First-principles data

compound  symmetry  theory  result
Pb₂InPuBr₈  P2/m, no. 10  r2SCAN+rVV10  energy above the ground-state hull 69 meV atom⁻¹; cohesive energy per atom 3.27 eV per atom; D_calc 5.35 g/cm³; formation energy with SOC -1.175 eV per atom
UH8C14O6  C2/m  r2SCAN+rVV10  mean Bader charge on uranium atoms 3.11 e; mean Bader charge on hydrogen atoms 0.08 e; mean Bader charge on carbon atoms 0.22 e; mean Bader charge on oxygen atoms -1.14 e